Computed values

CoPtB [Fmmm]; DFT (PBEsol); magnetic moment: 0.36 μB per atom
orthorhombic Cu4CoIrMoW [#38], +0.5% equibiaxial strain in (001); DFT (PBEsol); mean atomic volume: 12.8 A^3/atom
Hf2Zr3N5 [R-3m], +1.5% biaxial strain in the (0001) plane; PET-MAD-S 1.6 (machine-learned potential); energy relative to the unstrained structure: 6.028 meV atom⁻¹; half-trace of the in-plane stress tensor (compression negative): 5.355 GPa
ZrSSe, isolated sheet; HSE06@PBE (remark: doubtful); ionization potential (IP): 6.24 eV
trigonal Ge2VPS5 [#156]; SevenNet-0 (machine-learned potential) (remark: doubtful: it includes the strain energy of another functional's geometry); E_form: -0.25 eV per atom
orthorhombic VWSi2 [#25]; DFT (PBE); N(E) within ~0.2 eV of EF: 0.634 states/eV per atom
rhombohedral GaIn6PAs6 [#160]; PET-OMat-S (machine-learned potential); wavenumber of the lowest-lying optical phonon at the Brillouin zone centre (negative if imaginary): 25.75 cm^-1
hexagonal CuH [#186], -1% equibiaxial strain in (10-10); DFT (PBEsol); wavenumber of the lowest-lying optical phonon at the Brillouin zone centre (negative if imaginary): 94.52 cm^-1
Ru3Pt [P-6m2], -0.5% biaxial strain in the (0001) plane; PET-MAD-S 1.6 (machine-learned potential); mean atomic volume: 13.9 A^3/atom
double perovskite CaBa2TeO6, at p = 3 GPa; DFT (PBEsol); one-third of the trace of the high-frequency dielectric tensor: 4.021; wavenumber of the lowest-lying optical phonon at the Brillouin zone centre (negative if imaginary): -52.35 cm^-1
tetragonal SnSi5 [#119]; GFN1-xTB (tight binding) (remark: without LO-TO splitting); highest-frequency Γ mode without LO–TO splitting: 454 cm^-1
hexagonal In2AuAgO4 [#187]; DFT (PBEsol) (remark: doubtful); N(E) within ~0.2 eV of EF: 0.082 states/eV per atom